Simulation summary

- lanthanum fluoride selenide [P6_3/mmc], (10-10) surface, top layer F (out of LaF), then La (out of LaF) and 2 Se, from the bulk band edges: HSE06 E_vac − E_VBM 5.55 eV
- β-Gd2B4O9, (100) surface, top layer O, then half a layer of B, O, Gd, O and 3 O, from the bulk band edges: r2SCAN E_vac − E_VBM 6.51 eV
- CaSiP2 [P4_12_12], (001) surface, top layer 2 P, then Ca, from the bulk band edges: r2SCAN E_vac − E_VBM 5.31 eV
- pyrochlore gadolinium ruthenate, (100) surface, top layer half a layer of Gd2Ru2, then O, from the bulk band edges: HSE06 E_vac − E_VBM 4.28 eV
- RhSi3P3 [P2_1], (100) surface, top layer Si2P, then P, from the bulk band edges: r2SCAN E_vac − E_VBM 5.66 eV
- orthorhombic Sr2Ge [Pnma], (101) surface, ending in SrGe over Sr, from the bulk band edges: HSE06 E_vac − E_VBM 3.01 eV
- calcium pyroborate [P2_1/c], (10-3) surface, top layer O (out of CaBO4), then CaBO, CaBO3 (out of CaBO4) and CaBO4, from the bulk band edges: HSE06 E_vac − E_VBM 6.88 eV
- Aurivillius-phase barium bismuth niobate, (110) surface, top layer half a layer of O, then BaBi2Nb2O3, from the bulk band edges: r2SCAN E_vac − E_VBM 6.45 eV
- AgCoPO4 [P-1], (011) surface, ending in O over O and AgCoP, from the bulk band edges: r²SCAN+U E_vac − E_VBM 6.01 eV
- C4H16I4N2O2Pb [P2_1/c], (001) surface, top layer I (out of HI), then H, H (out of HI) and H, from the bulk band edges: HSE06 E_vac − E_VBM 5.96 eV
- GaAl3N4 [Cm], (10-1) surface, ending in GaAlN2 over Al2N2, from the bulk band edges: r2SCAN E_vac − E_VBM 6.16 eV
- cubic SrZrO3 [Pm-3m], (110) surface, ending in half a plane of O over SrZrO, from the bulk band edges: r2SCAN E_vac − E_VBM 6.17 eV
- Tl2Cu2Hf3Se8 [C2/m], (001) surface, top layer Se, then Hf and Se, from the bulk band edges: r²SCAN+rVV10 E_vac − E_VBM 5.38 eV
- SrMnSbF [P4/nmm], (100) surface, top layer SrMnSbF, then SrMnSbF, from the bulk band edges: r2SCAN E_vac − E_VBM 3.60 eV
- zinc sulfide [P3m1], (10-10) surface, top layer Zn3S3, then Zn3S3, from the bulk band edges: HSE06 E_vac − E_VBM 6.99 eV [measured: ZnS (phase not stated): ionisation energy 7.5 eV (photothreshold)]
- C6H8Ag2N4O6S [P-1], (11-1) surface, top layer H (out of AgCHO), then HO (out of HO2), half a layer of H, CNO, half a layer of H, O (out of HO2), AgH, CH2N2SO, C, AgCO (out of AgCHO) and H, from the bulk band edges: HSE06 E_vac − E_VBM 6.46 eV
- rutile-type PdF2 [P42/mnm], (100) surface, ending in F over Pd, from the bulk band edges: r2SCAN E_vac − E_VBM 7.18 eV
- half-Heusler TiRhSb, (100) surface, top layer TiSb, then Rh, from the bulk band edges: HSE06 E_vac − E_VBM 4.46 eV
- Cu2Al2Te3S [C2], (11-1) surface, top layer Cu, then Te, from the bulk band edges: r²SCAN+rVV10 E_vac − E_VBM 5.25 eV
- InGa2Cl7 [Pna2_1], (100) surface, top layer Cl, then Cl, Cl and InGa, from the bulk band edges: r²SCAN+rVV10 E_vac − E_VBM 6.95 eV
- MgTi2(PO4)3 [R-3c], (10-14) surface, top layer O, then TiO, from the bulk band edges: r2SCAN E_vac − E_VBM 4.59 eV
- barium bismuth tantalate [I4/mmm], (101) surface, top layer half a layer of O, then TaO, O and O, from the bulk band edges: HSE06 E_vac − E_VBM 6.92 eV
- SrV3O7 [Pmmn], (001) surface, top layer Sr, then 2 O, O and 2 V, from the bulk band edges: HSE06 E_vac − E_VBM 4.21 eV
- Ba3TiO5 [I4/mcm], (100) surface, top layer Ba, then 2 O, from the bulk band edges: HSE06 E_vac − E_VBM 2.64 eV